crystal	symmetry	system	functional	lattice constant a [Å]	lattice constant c [Å]	change in volume per atom [%]
Sr3ZrTiRuO9	P3m1	La substituting for Sr (site 2 of 3), 11.1% La	DFT-PBEsol	5.610	6.895	0.064